Calculated properties

PdAg3 (P63/mmc), Zn substituting for Ag, 1 in 18
functional: DFT-r2SCAN
substitution energy E_sub: -0.52 eV

Cr5MnRh6 (Cmmm), (010) surface, 16.9 Å film
functional: DFT-r2SCAN
remark: not the ground state
near-Fermi-level density of states (DOS, window half-width ≈ 0.2 eV): 1.041 states/eV per atom
electron spin polarization in an energy window around EF: 28.97 %
largest local spin magnetic moment μ_spin: 3.679 μ_B

intermetallic Ta4Rh (110) (I4/m, no. 87), 10.1 Å film
functional: DFT-PBEsol
electron work function: 4.13 eV

intermetallic ZrCoZn (10-10) (P-62m, no. 189), 11.7 Å film
functional: DFT-PBEsol
near-Fermi-level density of states (DOS, window half-width ≈ 0.2 eV): 0.809 states/eV per atom

barium cobalt germanide BaCo2Ge2 (I4/mmm, no. 139), (100) surface plane, 4.0 Å film
functional: DFT-HSE06
remark: doubtful: it includes the strain energy of another functional's geometry
γ_surf: 0.84 J/m2

barium titanium selenide Ba2TiSe4 (P21/m, no. 11), neutral Ba vacancy (11-fold site), 28-atom cell, from the pure elements
functional: DFT-PBEsol
remark: doubtful
E_form: 6.62 eV

La3Co (Pnma), (001) surface, 16.2 Å film
functional: DFT-HSE06
near-Fermi-level density of states (DOS, window half-width ≈ 0.2 eV): 0.914 states/eV per atom

In4P3Sb (Pmm2), neutral P vacancy (site 2 of 2), 32-atom cell
functional: DFT-r2SCAN
mean outward relaxation of the nearest neighbours around the defect: -0.201 angstrom
largest host-atom relaxation distance: 0.481 angstrom

CuH2O5Se (P-1, no. 2), neutral H vacancy (site 2 of 2), 36-atom cell
functional: PBEsol+D3(BJ)
remark: doubtful
total magnetic moment per cell: 1 μ_B
largest local spin magnetic moment μ_spin: 0.597 μ_B

diiron silicide (Fe2Si) (P-3m1, no. 164)
functional: DFT-r2SCAN
remark: doubtful
near-Fermi-level density of states (DOS, window half-width ≈ 0.4 eV): 0.416 states/eV per atom
electron spin polarization in an energy window around EF: 40.54 %
largest local spin magnetic moment μ_spin: 2.767 μ_B

Al3As2Ga3P4 (Pm, no. 6), neutral Ga vacancy (next to 4 P), 24-atom cell
functional: DFT-r2SCAN
mean outward relaxation of the nearest neighbours around the defect: 0.016 angstrom
largest host-atom relaxation distance: 0.107 angstrom

beryllium zinc telluride BeZnTe2 (P3m1, no. 156), (11-20) surface plane, 6.2 Å film
functional: MACE-MPA-0 (machine-learned potential)
γ_surf: 0.22 J/m2

wolframite-type ScTaO4 (P2/c), Hf substituting for Sc, 1 in 4
functional: DFT-HSE06
computed widest DOS gap near the Fermi level EF: 5.514 eV
computed E_gap (HOMO-LUMO): 0.000 eV

platinum silicide Pt4Si (P4/nmm, no. 129), neutral interstitial H, 40-atom cell, Si-rich
functional: OFR2
remark: doubtful: it includes the strain energy of another functional's geometry
E_form: 0.29 eV

FePd2Ni6 (C2/m), (010) surface, 3.6 Å film
functional: HSE03
near-Fermi-level density of states (DOS, window half-width ≈ 0.2 eV): 0.256 states/eV per atom
electron spin polarization in an energy window around EF: -9.52 %
largest local spin magnetic moment μ_spin: 3.498 μ_B

hafnium titanium vanadium nitride Hf2TiVN4 (R-3m, no. 166), O on the N site (next to 3 Hf and 3 V), 25% O
functional: rVV10+U
remark: doubtful: the run may have ended in a false, metastable or unconverged electronic or spin state
near-Fermi-level density of states (DOS, window half-width ≈ 0.4 eV): 0.521 states/eV per atom
total magnetic moment per cell: 0.000 μ_B
largest local spin magnetic moment μ_spin: 0.000 μ_B

AsO8SbSrZr (Cm, no. 8)
functional: DFT-HSE06
remark: doubtful: two programs disagree under PBEsol
mean nearest-neighbour (NN) distance of arsenic for a coordination number of 4: 1.686 angstrom

scandium rhodium copper boride Sc2Rh4Cu2B (I4/mmm, no. 139), neutral Sc-on-Cu antisite, 36-atom cell, from the pure elements
functional: PET-OMat-S (machine-learned potential)
E_form: -0.21 eV

intermetallic PdHg (110) (P213, no. 198), 11.0 Å film
functional: BLYP
near-Fermi-level density of states (DOS, window half-width ≈ 0.2 eV): 0.337 states/eV per atom

calcium carbide CaC6 (P63/mmc, no. 194), La on the Ca site, 1 in 8
functional: DFT-PBEsol
near-Fermi-level density of states (DOS, window half-width ≈ 0.4 eV): 0.209 states/eV per atom

chromium(II) bromide (CrBr2) (P42/mnm, no. 136)
functional: PBEsol+DMFT
largest persistent d-electron local moment in the paramagnet: 4.001 μ_B
largest instantaneous d-shell magnetic moment: 4.062 μ_B

HgZnS2 (Cm), (010) surface, 5.9 Å film
functional: GAM
VBM depth below vacuum: 5.88 eV

scandium nickel boride Sc3Ni7B2 (C2/m, no. 12), neutral Ni vacancy (12-fold site), 36-atom cell
functional: DFT-r2SCAN
largest host-atom relaxation distance: 0.457 angstrom

Ti4C3Ge (P63/mmc), In substituting for Ge, 25% In
functional: DFT-r2SCAN
near-Fermi-level density of states (DOS, window half-width ≈ 0.4 eV): 0.274 states/eV per atom

Li2PtAl (F-43m), (110) surface, 12.7 Å film
functional: DFT-r2SCAN
⟨dNN⟩: 2.539 angstrom
geometric slab thickness excluding atomic radii: 11.12 angstrom
shortest interatomic distance d_min: 2.440 angstrom

Pd2Ge (P31m), Mn substituting for Ge (site 1 of 2), 1 in 9
functional: HISS
near-Fermi-level density of states (DOS, window half-width ≈ 0.4 eV): 0.206 states/eV per atom
electron spin polarization in an energy window around EF: 3.34 %
total magnetic moment per cell: 5.053 μ_B
largest local spin magnetic moment μ_spin: 4.511 μ_B

BBiCaS4 (P-1, no. 2), neutral native Ca interstitial, 28-atom cell, from the pure elements
functional: SevenNet-0+D3(BJ) (machine-learned potential)
E_form: -2.14 eV

Se2Te3Y6 (C2/m, no. 12), neutral Se vacancy, 33-atom cell
functional: DFT-HSE06
near-Fermi-level density of states (DOS, window half-width ≈ 0.4 eV): 0.527 states/eV per atom

BaNiO3 (P63mc), Hf substituting for Ba, 1 in 6
functional: PBEsol+DMFT
largest persistent d-electron local moment in the paramagnet: 0.738 μ_B
largest instantaneous d-shell magnetic moment: 1.284 μ_B

cobalt selenide Co9Se8 (I4/mmm, no. 139)
functional: PBEsol+DMFT
largest persistent d-electron local moment in the paramagnet: 0.174 μ_B
largest instantaneous d-shell magnetic moment: 1.459 μ_B

intermetallic Sc4Pt3Ag (R-3m, no. 166), neutral interstitial H, 32-atom cell, from the pure elements
functional: DFT-r2SCAN
E_form: -0.03 eV

chalcopyrite copper gallium telluride (I-42d, no. 122), Sn on the Cu site, 1 in 8
functional: r2SCAN+rVV10
remark: doubtful: it includes the strain energy of another functional's geometry
substitution energy E_sub: 2.13 eV